Formula	Space group	Theory	DOS at the Fermi level [per eV per atom]
Ni₈RhS₈	Fm3̄m, No. 225	DFT-r2SCAN	0.74
AlCa₂Ge₃Ir₄	P4̄m2, No. 115	DFT-r2SCAN	0.38
CaHf₅N₆	C2/m, No. 12	DFT-r2SCAN	0.24
Mo₂NbW₃	Imma, No. 74	DFT-r2SCAN	0.40
Cs6Ag2O	P63mc	DFT-r2SCAN	0.49
Ag4SbSe4	C2/m	r2SCAN+rVV10	0.31
Cu₂Ni₄Y₃	C2/m, No. 12	DFT-r2SCAN	0.57
Ni3MnSe8	R-3m	r2SCAN+rVV10	0.35
BaPdSn₄	Cmcm, No. 63	DFT-r2SCAN	0.47
At₆Fr₂NaYb	Fm3̄m, No. 225	r2SCAN+rVV10	0.93
Al₁₂Ni	Im3̄, No. 204	DFT-r2SCAN	0.43
Ga₂Nb₂Ta	P4/mbm, No. 127	DFT-r2SCAN	0.35
Ca₂Ir₇P₃Sc	Cm, No. 8	DFT-r2SCAN	0.53
NiY₂Zn₁₆	R3m, No. 160	DFT-r2SCAN	0.35
NbIr5Al4	P4/mmm	DFT-r2SCAN	0.18
C14 Be₂W	P6₃/mmc, No. 194	DFT-r2SCAN	0.31